## a-SiO₂ (4.1 OH/nm²), reaction O-H* + O-In(OH)2* → (O)2In(OH)* + H2O (condensation; following O-H* + InMe3 → O-InMe2* + CH4 and then O-InMe2* + H2O → O-InMe(OH)* + CH4 and then O-InMe(OH)* + H2O → O-In(OH)2* + CH4; the grafted In is bonded to one O and one OH of the surface), 1.45 nm² cell
r2SCAN+rVV10 results
remark: one patch of a glass that a learned potential made
zero-point energy correction to the activation energy: -0.15 eV
ΔZPE of the reaction to the separated products: -0.06 eV

## bare β-Si3N4(0001), etch step CHF3(g) → CHF (on 1 N) + 2 F (each on 1 Si), with the surface's Si-N parted, and Si-N and Si-N formed (CHF3 breaking its C-F bond), 1.50 nm² cell
r2SCAN+rVV10 results
remark: the surface is metastable, as it has a lower form
zero-point correction to the activation barrier (from the start of the path): -0.05 eV
ZPE correction to ETS (referenced to the separated reactants): -0.03 eV
ΔZPE_rxn (separated reactants → product): 0.00 eV

## GaN(101̄0) surface without adsorbates, reaction NH3 → NH2* + H* (dissociative adsorption), 0.99 nm² cell
r2SCAN+rVV10 results
zero-point correction to Ea from the adsorbed state: -0.14 eV
zero-point correction to ETS, with the separated reactants as the zero of energy: -0.02 eV
ΔZPE_ads before reaction: 0.12 eV
change in zero-point energy from the separated reactants to the product: 0.06 eV

## otherwise Cl-covered Ge(001)-2×1, reaction Br* + H* → HBr(g) (recombinative desorption) at the two atoms of one dimer (Ge-Br and Ge-H), 2.56 nm² cell
r2SCAN+rVV10 results
ZPE correction to the barrier: -0.06 eV
zero-point vibrational energy (ZPVE) correction to the reaction energy for forming the separated products: -0.07 eV

## clean InAs(001) beta2(2x4), reaction H2O(g) → OH* + H* (dissociative adsorption) at the two atoms of one dimer (bare As and bare As), the dimer is a top one, 2.96 nm² cell
r2SCAN+rVV10 results
remark: the adsorbed state is at another site
zero-point correction to Ea from the adsorbed state: -0.17 eV
ΔZPE_ads before reaction: 0.08 eV

## AlN(101̄0) surface with one NH₂ bonded to each topmost Al atom and one H to each topmost N atom, reaction N-AlEt2* + NH2 → N-AlEt(CH2CH2)* + NH3 (hydrogen abstraction by a radical; following N-H* + AlEt3 → N-AlEt2* + C2H6; the grafted Al is bonded to one N and one NH2 of the surface), 0.93 nm² cell
r2SCAN+rVV10 results
ΔE_ZPE for the forward barrier from the adsorbed state: -0.09 eV
ΔZPE‡ relative to the separated reactants: -0.02 eV
zero-point contribution to the reaction energy, with reactants and products each at infinite separation: 0.03 eV

## 2×1-reconstructed silicon (100) surface with each dimer capped by one OH and one H, every OH at the same end along the row, reaction O-H* + Ti(NMe2)4 → O-Ti(NMe2)3* + HNMe2 (first ligand exchange), 1.18 nm² cell
r2SCAN+rVV10 results
ΔE_ZPE for the forward barrier from the adsorbed state: -0.03 eV
ΔZPE‡ relative to the separated reactants: -0.01 eV
ZPE correction to E_ads (before reaction): 0.02 eV
zero-point contribution to the reaction energy, with reactants and products each at infinite separation: 0.04 eV

## clean a-Al₂O₃, ligand transfer O* + Hacnac → O-H* + acnac* (acnac = 4-iminopent-2-en-2-olate), which hands acnac to a top Al atom (originally bonded to 3 O), 1.11 nm² cell
r2SCAN+rVV10 results
remark: one patch of a glass that a learned potential made
zero-point vibrational energy correction to the barrier from the adsorbed state: -0.14 eV
ZPE(TS) − ZPE(separated reactants): -0.08 eV
zero-point energy correction to the pre-reaction adsorption energy: 0.05 eV
ΔE_ZPE for the reaction, from isolated reactants to product: 0.04 eV

## RuAl(110) with 4.0 F per nm² on its terrace, etch step *RuF + *F → RuF2(g) (the Ru is an adatom, and takes F from the terrace), 1.00 nm² cell
r2SCAN+rVV10 results
remark: r2SCAN+rVV10's magnetism here may be an artefact
ΔZPE of the barrier: -0.03 eV

## otherwise unpassivated GaAs(110) surface, reaction In(CH3)2* → InCH3* + CH3* (decomposition of an adsorbed fragment; the group's CH3 moves to a surface Ga atom that is three or more bonds from its site, and its In atom bonds to a surface As atom that is two bonds from its site) at two bonded surface atoms (Ga-CH3 and As-In(CH3)2), 1.35 nm² cell
r2SCAN+rVV10 results
remark: the saddle covers only part of the step; the surface rearranged as it relaxed
zero-point-energy correction to the energy barrier from the initial state of the path: -0.01 eV

## bare InN(112̄0) surface, reaction Ga(C2H5)3(g) → Ga(C2H5)2* + C2H5* (dissociative adsorption; Ga(C2H5)2 goes to the N atom and C2H5 to the In atom) at two bonded surface atoms (bare In and bare N), 1.40 nm² cell
r2SCAN+rVV10 results
zero-point correction to Ea from the adsorbed state: -0.02 eV
zero-point correction to ETS, with the separated reactants as the zero of energy: -0.01 eV
ΔZPE_ads before reaction: 0.01 eV
change in zero-point energy from the separated reactants to the product: 0.01 eV

## amorphous GaF3, ligand transfer F* + TiCl4 → Cl* + TiFCl3, which hands Cl to a top Ga atom (originally bonded to 5 F), 1.39 nm² cell
r2SCAN+rVV10 results
remark: a ligand has nearly transferred in the adsorbed state; one site of one small amorphous model; the saddle may be that of another motion
zero-point vibrational energy correction to the barrier from the adsorbed state: -0.02 eV

## (110)-oriented IrO₂ with a clean surface, etch step SF6(g) → 3 F (each on 1 Ir) + SF3 (on 1 O) (SF6 breaking its S-F bond), 1.20 nm² cell
r2SCAN+rVV10 results
remark: a structure isn't fully relaxed
zero-point vibrational energy correction to the barrier from the adsorbed state: -0.08 eV
ZPE(TS) − ZPE(separated reactants): -0.06 eV
ΔE_ZPE for the reaction, from isolated reactants to product: -0.07 eV

## (100) face of MgO with no preadsorbed species, etch step *MgBr + HBr(g) → *MgBr-Br + H (on 1 O) (HBr splitting its H-Br bond; once the site has reacted with 1 HBr), 1.41 nm² cell
r2SCAN+rVV10 results
remark: the molecule first splits at other atoms
ZPE(TS) − ZPE(adsorbed reactant): -0.01 eV
ZPE correction to ETS (referenced to the separated reactants): 0.01 eV

## H-capped (2×2) GaP(001), reaction Zn(C2H5)2(g) + H* → ZnC2H5* + C2H6(g) (exchange with a surface group; the molecule's C atom bonds to the surface group's H atom, and the rest of the molecule stays on the surface) at a surface P atom, one H on each dimer, 1.18 nm² cell
r2SCAN+rVV10 results
ΔE_ZPE for the forward barrier from the adsorbed state: -0.08 eV
ΔZPE‡ relative to the separated reactants: -0.08 eV
ZPE correction to E_ads (before reaction): 0.00 eV
zero-point contribution to the reaction energy, with reactants and products each at infinite separation: 0.07 eV

## bare Pt(111), reaction F* + BF2* → BF3 (ligand's removal by a reducing agent's fragment; following BF3 → BF2* + F*; the grafted B is bonded to one Pt of the surface), 1.07 nm² cell
r2SCAN+rVV10 results
remark: its electronic state is in doubt; the saddle may be that of another motion
ZPE correction to the barrier: -0.01 eV